Computed values

AlH(CH3)2Cl* → AlH(CH3)2* + Cl* on η2-CuAl(001) (Al/Cu-terminated, axis convention b < c < a) | optB88-vdW//rev-vdW-DF2 (remark: this method puts whole depositions too far uphill) | ΔE of reaction with adsorbates at infinite separation: 0.05 eV
breakup of surface-bound SiClI into an adsorbed SiCl fragment and one iodine adatom on the scandium/silicon-terminated (010) face of ScSi (c the shortest axis, b the longest) | RPBE//rev-vdW-DF2 (remark: not checked against measurements; a bond is so stretched that an adsorbate may be little more than its pieces) | ΔE of reaction with adsorbates at infinite separation: -1.40 eV
La2Si2O7 glass, reaction La-O + CH3OH → La-OCH3 + H-O of one molecule with one La-O bond, one site selected for a low-lying transition state and product, d(La–O) = 2.16 Å, ∠La–O–La = 127° and 138° involving this bond, attacked La with 6 O neighbors, leaving O with 3 La | PBE0-D3(BJ) on r2SCAN+rVV10 geometries (remark: the same calculation in r2SCAN+rVV10 missed its lab check on reaction energies; a learned potential made the glass; other bonds change too; the search is unsure in glasses with a metal; the attacked bond doesn't fully break) | Δ_rE relative to the infinitely separated molecule and glass, negative if exoergic: -1.03 eV
surface step CH3OH* + I* → CH3O* + HI* on an Mo(110) slab carrying 5.3 preadsorbed I atoms per nm², A = 1.12 nm² | rev-vdW-DF2 (remark: not checked against measurements; the layer rearranges into a higher form than its reference, and a lower one may exist) | ΔE of reaction with adsorbates at infinite separation: 0.65 eV
TiCl* dissociation to Ti* + Cl* on Al-terminated Al3Ti(110) at a preadsorbed Al(CH3) density of 5.7 nm⁻², A = 1.4 nm² | r2SCAN+rVV10//rev-vdW-DF2 (remark: this method puts whole depositions too far uphill; the layer rearranges into a lower form than its reference; an adsorbed state may be short-lived; the layer has a lower arrangement that the search missed; the search may have missed a lower arrangement of the layer) | ΔE of reaction with adsorbates at infinite separation: 0.37 eV
reaction Ni(iPr-amd)2* → Ni(iPr-amd)* + iPr-amd* on Al-terminated NiAl(100), iPr-amd: N,N'-diisopropylacetamidinate | rev-vdW-DF2 (remark: this method puts whole depositions too far uphill; an adsorbed state has a lower form, perhaps behind a barrier) | ΔE of reaction with adsorbates at infinite separation: -5.87 eV
reaction Hf(N(CH3)2)(NH3)(Cp)* → Hf(N(CH3)2)(Cp)* + NH3* on Hf/N-terminated HfN(100) | RPBE//rev-vdW-DF2 (remark: this method puts whole depositions too far uphill) | ΔE of reaction with adsorbates at infinite separation: -1.06 eV
borophosphosilicate glass (BPSG) with 3 B and 2 P atoms per 14 Si atoms (Si28B6P4O75 cell), reaction P-O + HBr → P-Br + H-O of one molecule with one P-O bond, lowest among the bonds of this kind examined | PBE0-D3(BJ) on r2SCAN+rVV10 geometries (remark: the same calculation in r2SCAN+rVV10 missed its lab check on reaction energies; the glass is a bond-switching model) | Δ_rE relative to the infinitely separated molecule and glass, negative if exoergic: -0.11 eV
the reaction Ti(cyclo[CCHCHCHCH])(Cp)* → Ti(Cp)* + cyclo[CCHCHCHCH]* on Si/Ti-terminated C54-TiSi2(131) (axes a < b < c) | RPBE//rev-vdW-DF2 (remark: this method puts whole depositions too far uphill; an adsorbate's ring lies on the surface, and has nearly left its metal) | ΔE of reaction with adsorbates at infinite separation: -0.14 eV
hydroxylated m-ZrO2(-111) with 4.5 bridging OH per nm², reaction O-H* + MgCp2 → O-Mg(C5H5)* + CpH (first ligand exchange), simulation cell of area 1.33 nm² | rev-vdW-DF2//r2SCAN+rVV10 (remark: not checked against measurements) | energy of reaction ΔE_r (reactants and products both separated): -0.60 eV | reaction energy from separated reactants to separated products at the most favorable site found: -1.27 eV | reaction energy from isolated reactants to adsorbed products (before desorption): -1.32 eV | gaseous product desorption energy: 0.71 eV
splitting of chemisorbed CH3N(CH3)CH2CH2NCH3 into adsorbed CH3N(CH3)CH2CH2NCH2 and a hydrogen adatom on Al-terminated Ni2Al3(10-11) | optB88-vdW//rev-vdW-DF2 (remark: not checked against measurements) | ΔE of reaction with adsorbates at infinite separation: -0.21 eV
the reaction O3* → O2* + O* on Ru(10-15) precovered with 1.2 dmpd per nm², 1.69 nm² cell, dmpd: 2,4-dimethylpentadienyl | rev-vdW-DF2 (remark: not checked against measurements; an adsorbed state may be short-lived; it may split as it lands) | ΔE of reaction with adsorbates at infinite separation: -3.34 eV
(111)-oriented bixbyite Sc2O3 with a clean surface, ligand transfer O* + CCl4 → O-CCl3* + Cl*, which hands Cl to a top Sc atom (originally bonded to 5 O), cell area 1.67 nm² | rev-vdW-DF2//r2SCAN+rVV10 (remark: not checked against measurements; the ligand ends on another atom) | reaction energy ΔE_r from the isolated reactants to the product: -2.96 eV
β-Si3N4(0001) with respective NH2 and NH surface densities of 6.0 and 6.0 nm⁻², reaction N-Zr(NEtMe)3* + NH3 + NH3 → N-Zr(NH2)(NEtMe)2* + HNEtMe + NH3 (co-reactant's ligand exchange; following N-H* + Zr(NEtMe)4 → N-Zr(NEtMe)3* + HNEtMe; the grafted Zr is bonded to one NH and one NH2 of the surface), simulation cell of area 1.50 nm² | RPBE//r2SCAN+rVV10 (remark: not checked against measurements) | energy of reaction ΔE_r (reactants and products both separated): -0.75 eV | reaction energy from separated reactants to separated products at the most favorable site found: -0.60 eV | reaction energy from isolated reactants to adsorbed products (before desorption): 0.52 eV | desorption energy of both gaseous products: -1.27 eV
reaction AlH2(acac)* → AlH2* + acac* on Al/Cu-terminated θ-CuAl2(101), acac: acetylacetonate | rev-vdW-DF2 (remark: this method puts whole depositions too far uphill) | ΔE of reaction with adsorbates at infinite separation: 0.63 eV
reaction cyclo[CH2CHCHCHCHCH]* → C6H6* + H* on Al/Ru-terminated RuAl(110) | rev-vdW-DF2 (remark: not checked against measurements) | ΔE of reaction with adsorbates at infinite separation: -0.47 eV
reaction SiH3CH3* → SiH2CH3* + H* on Si-terminated CoSi2(111) precovered with 2.7 Me-amd per nm², 1.49 nm² cell, Me-amd: N,N'-dimethylacetamidinate | optB88-vdW//rev-vdW-DF2 (remark: not checked against measurements; the layer rearranges into a lower form than its reference; an adsorbed state may be short-lived; the layer has a lower arrangement that the search missed) | ΔE of reaction with adsorbates at infinite separation: -0.68 eV
elementary step SiH3Cl* → SiH3* + Cl* on the Si termination of NbSi2(10-12) at 6.5 nm⁻² Br precoverage, A = 1.53 nm² | r2SCAN+rVV10//rev-vdW-DF2 (remark: not checked against measurements; the surface itself rearranges) | ΔE of reaction with adsorbates at infinite separation: 0.19 eV
COOH(ads) → CO(ads) + OH(ads) on Al-terminated ZrAl3-type ZrAl3(110) | optB88-vdW//rev-vdW-DF2 (remark: not checked against measurements) | ΔE of reaction with adsorbates at infinite separation: -0.83 eV
I transfer from adsorbed SiI2 to the Mo/Si-terminated tetragonal MoSi2(110) surface to give SiI* and I* | r2SCAN+rVV10//rev-vdW-DF2 (remark: not checked against measurements) | ΔE of reaction with adsorbates at infinite separation: -0.40 eV
decomposition of surface-bound Mo(PF3)4 to surface-bound Mo(PF3)3 and PF3 on silicon-terminated Mo5Si3(110) | optB88-vdW//rev-vdW-DF2 (remark: this method puts whole depositions too far uphill) | ΔE of reaction with adsorbates at infinite separation: -0.86 eV
CH3C(CH2)N(ads) → CH3C(CH)N(ads) + H(ads) on NiSi(010) (Ni/Si termination, b < a < c) | RPBE//rev-vdW-DF2 (remark: not checked against measurements) | ΔE of reaction with adsorbates at infinite separation: 0.19 eV
Ge(001)-(2×1), bare except at the reaction site, reaction NH2* → NH* + H* (decomposition of an adsorbed fragment; the group's H moves to a surface Ge atom that is two bonds from its site, and its N atom bonds to a surface Ge atom that is bonded to its site) at neighbouring atoms of two dimers in one row (Ge-NH2 and Ge-H), surface supercell of 2.56 nm² | r2SCAN+rVV10 (remark: not checked against measurements) | reaction energy for forming the product at the most favourable site found: 0.28 eV
reaction Ti(NH2)Cp2* → TiCp2* + NH2* on N/Ti-terminated TiN(100) | r2SCAN+rVV10//rev-vdW-DF2 (remark: this method puts whole depositions too far uphill) | ΔE of reaction with adsorbates at infinite separation: 1.39 eV
H-precovered InN(000-1), reaction site excepted, reaction C2H5* + H* → C2H6(g) (recombinative desorption) at two neighbouring top atoms (N-C2H5 and N-H), 0.75 ML H coverage, 1.30 nm² surface cell | HSE06-D3(BJ)//r2SCAN+rVV10 (remark: not checked against measurements) | reaction energy including product desorption: 4.09 eV
elementary step SiH4* → SiH3* + H* on the Si termination of Mo3Si(110) at 6.7 nm⁻² I precoverage, A = 1.35 nm² | optB88-vdW//rev-vdW-DF2 (remark: not checked against measurements; an adsorbed state may be short-lived) | ΔE of reaction with adsorbates at infinite separation: 0.49 eV
(NH2 + H)/AlN(10-10) at a coverage of one NH2 on each surface Al and one H on each surface N, reaction N-H* + ZrCl4 → N-ZrCl3* + HCl (first ligand exchange), simulation cell of area 0.93 nm² | HSE06-D3(BJ)//r2SCAN+rVV10 (remark: not checked against measurements; other bonds change too) | energy of reaction ΔE_r (reactants and products both separated): -0.83 eV | reaction energy from isolated reactants to adsorbed products (before desorption): -2.57 eV | gaseous product desorption energy: 1.74 eV
the reaction CHNCH* → CHNC* + H* on Pt(111) | r2SCAN+rVV10//rev-vdW-DF2 (remark: not checked against measurements) | ΔE of reaction with adsorbates at infinite separation: 0.09 eV
the reaction CCHCHCHCO* → CHCHCHC* + CO* on Rh(100) | r2SCAN+rVV10//rev-vdW-DF2 (remark: not checked against measurements) | ΔE of reaction with adsorbates at infinite separation: -0.71 eV
HCOOH* → CHOH* + O*, Ir(111), 2.5 Me-amd nm⁻² precoverage, 1.61 nm² cell, Me-amd: N,N'-dimethylacetamidinate | optB88-vdW//rev-vdW-DF2 (remark: not checked against measurements) | ΔE of reaction with adsorbates at infinite separation: 0.51 eV
otherwise clean Si(001)-2×1, with one Sb atom in the nearest like top site that isn't bonded to the site, reaction Cl* + H* → HCl(g) (recombinative desorption) at neighbouring atoms of two dimers in one row (Si-Cl and Si-H), 2.36 nm² cell | r2SCAN+rVV10 (remark: not checked against measurements) | reaction energy including product desorption: 2.87 eV
otherwise clean Si(001)-2×1 with one Ge atom in the nearest like top site not bonded to the site, reaction SiH2Cl* → SiH2* + Cl* (decomposition of an adsorbed fragment; the group's Cl moves to a surface Si atom that is three or more bonds from its site, and its Si atom bonds to a surface Si atom that is two bonds from its site) at the two atoms of one dimer (Si-SiH2Cl and Si-Cl), surface supercell of 2.36 nm² | r2SCAN+rVV10 (remark: not checked against measurements; the reference surface relaxed to a lower form) | reaction energy for forming the product at the most favourable site found: -0.80 eV